DFT results

AgPd2Zr (No. 59) by r²SCAN (remark: metallic, and in good metals electrons carry most of the heat) => B/G 2.99, longitudinal sound velocity 4.76 km s⁻¹, shear wave velocity 2.29 km s⁻¹, average elastic wave velocity v_m 2.57 km s⁻¹, θ_Debye 299 K, lower limit of lattice thermal conductivity 0.79 W m-1 K-1
Ir8Cr (No. 139) by r²SCAN (remark: metallic, and in good metals electrons carry most of the heat) => B/G 1.51, longitudinal sound velocity 5.56 km s⁻¹, shear wave velocity 3.29 km s⁻¹, average elastic wave velocity v_m 3.65 km s⁻¹, θ_Debye 450 K, lower limit of lattice thermal conductivity 1.2 W m-1 K-1
BiHgAs (No. 156) by r²SCAN+rVV10 (remark: metallic, and in good metals electrons carry most of the heat) => B/G 2.11, longitudinal sound velocity 2.22 km s⁻¹, shear wave velocity 1.20 km s⁻¹, average elastic wave velocity v_m 1.34 km s⁻¹, θ_Debye 132 K, lower limit of lattice thermal conductivity 0.28 W m-1 K-1
Ba2Pt6GaSb (C2/m) by r²SCAN (remark: metallic, and in good metals electrons carry most of the heat) => B/G 2.80, longitudinal sound velocity 3.51 km s⁻¹, shear wave velocity 1.73 km s⁻¹, average elastic wave velocity v_m 1.94 km s⁻¹, θ_Debye 203 K, lower limit of lattice thermal conductivity 0.48 W m-1 K-1
Ir2Y3Ge3 (No. 63) by r²SCAN (remark: metallic, and in good metals electrons carry most of the heat) => B/G 2.04, longitudinal sound velocity 4.61 km s⁻¹, shear wave velocity 2.51 km s⁻¹, average elastic wave velocity v_m 2.80 km s⁻¹, θ_Debye 307 K, lower limit of lattice thermal conductivity 0.73 W m-1 K-1
YAl6 (P4/nbm) by r²SCAN (remark: metallic, and in good metals electrons carry most of the heat) => B/G 2.25, longitudinal sound velocity 6.25 km s⁻¹, shear wave velocity 3.30 km s⁻¹, average elastic wave velocity v_m 3.69 km s⁻¹, θ_Debye 410 K, lower limit of lattice thermal conductivity 0.99 W m-1 K-1
CuMgP4O12 (C2/c) by r²SCAN => B/G 1.61, longitudinal sound velocity 6.19 km s⁻¹, shear wave velocity 3.61 km s⁻¹, average elastic wave velocity v_m 4.00 km s⁻¹, θ_Debye 526 K, lower limit of lattice thermal conductivity 1.5 W m-1 K-1
Fe2Zr2Si2C (No. 12) by r²SCAN (remark: metallic, and in good metals electrons carry most of the heat) => B/G 1.67, longitudinal sound velocity 7.01 km s⁻¹, shear wave velocity 4.05 km s⁻¹, average elastic wave velocity v_m 4.49 km s⁻¹, θ_Debye 555 K, lower limit of lattice thermal conductivity 1.4 W m-1 K-1
PuNi4 (C2/m) by r²SCAN (remark: metallic, and in good metals electrons carry most of the heat) => B/G 2.34, longitudinal sound velocity 4.52 km s⁻¹, shear wave velocity 2.36 km s⁻¹, average elastic wave velocity v_m 2.64 km s⁻¹, θ_Debye 329 K, lower limit of lattice thermal conductivity 0.90 W m-1 K-1
Nb3GeC (No. 63) by r²SCAN (remark: metallic, and in good metals electrons carry most of the heat) => B/G 1.98, longitudinal sound velocity 6.71 km s⁻¹, shear wave velocity 3.68 km s⁻¹, average elastic wave velocity v_m 4.10 km s⁻¹, θ_Debye 498 K, lower limit of lattice thermal conductivity 1.3 W m-1 K-1
GaIr5Ti6 (No. 12) by r²SCAN (remark: metallic, and in good metals electrons carry most of the heat) => B/G 2.55, longitudinal sound velocity 5.21 km s⁻¹, shear wave velocity 2.64 km s⁻¹, average elastic wave velocity v_m 2.96 km s⁻¹, θ_Debye 358 K, lower limit of lattice thermal conductivity 0.96 W m-1 K-1
Sn2Pd9Cr (No. 123) by r²SCAN (remark: metallic, and in good metals electrons carry most of the heat) => B/G 3.13, longitudinal sound velocity 4.63 km s⁻¹, shear wave velocity 2.19 km s⁻¹, average elastic wave velocity v_m 2.47 km s⁻¹, θ_Debye 294 K, lower limit of lattice thermal conductivity 0.80 W m-1 K-1